Computed values

(11-20)-oriented ordered Hg$_{0.4}$Zn$_{0.6}$Se$_{0.6}$Te$_{0.4}$ surface (R3m), film thickness 4.2 Å by r2SCAN meta-GGA -> ionisation energy 5.71 eV